{"formula": "monoclinic ordered Ge₁.₅Si₁.₅N₄", "sg": "Cc, monoclinic", "case": "B substitutional on Ge (BGe) (site 1 of 3), on 1 of 6 sublattice sites", "xc": "PBE+D3(BJ)", "remark": "doubtful", "net spin moment of the cell [μB]": 0.496, "largest spin moment on one atom [μB]": 0.099}
{"formula": "tetragonal ordered ZnS₀.₅Se₀.₅", "sg": "P4̄m2, tetragonal", "case": "Mn substitutional on Zn (MnZn), dopant: Mn, 25%", "xc": "revPBE", "net spin moment of the cell [μB]": 5, "largest spin moment on one atom [μB]": 4.074}